HSE06 hybrid DFT predicts that ordered Cd$_{0.625}$Hg$_{0.375}$S (space group P3m1) has a calculated largest energy gap near the Fermi level of 1.246 eV and a calculated HOMO-LUMO gap of 1.246 eV. r²SCAN-L predicts that neutral Li at an interstitial site (Li$_{i}$) in Pb$_4$S$_2$SeTe (space group P$\bar{1}$) (32-atom supercell) has a calculated largest energy gap near the Fermi level of 0.763 eV and a calculated HOMO-LUMO gap of 0.000 eV. HSE06 hybrid DFT gives a neutral Br vacancy (V$_{Br}$) in NbOBrI$_2$ (space group C2/m) (30-atom supercell) (remark: doubtful) a calculated largest energy gap near the Fermi level of 0.992 eV. HSE06 hybrid DFT predicts that a Se-on-S substitution (Se$_{S}$) in AgBaSF (space group P4/nmm) (substituted fraction x = 1/8) has a calculated largest energy gap near the Fermi level of 2.510 eV and a calculated HOMO-LUMO gap of 2.510 eV. r²SCAN+rVV10 gives ordered Ge$_{0.1875}$Si$_{0.8125}$ (space group C2) a calculated largest energy gap near the Fermi level of 0.586 eV and a calculated HOMO-LUMO gap of 0.586 eV. HSE06 hybrid DFT predicts that a neutral Na interstitial in NaN3 (space group R-3m) (32-atom cell) has a calculated largest energy gap near the Fermi level of 3.269 eV, a calculated HOMO-LUMO gap of 0.427 eV, a total magnetic moment per cell of 1 μ_B and a highest spin magnetic moment among all atomic sites of 0.072 μ_B. HISS predicts that TaCr$_3$Ag$_2$S$_8$ (space group P2/m) (remark: not the ground state) has a calculated largest energy gap near the Fermi level of 1.461 eV, a calculated HOMO-LUMO gap of 1.461 eV and a highest spin magnetic moment among all atomic sites of 2.997 μ_B. r²SCAN+D3(BJ) gives a Sb-on-Bi substitution (Sb$_{Bi}$) (3-fold site) in BiAt (space group C2/m) (substituted fraction x = 1/12) a calculated largest energy gap near the Fermi level of 0.599 eV and a calculated HOMO-LUMO gap of 0.599 eV.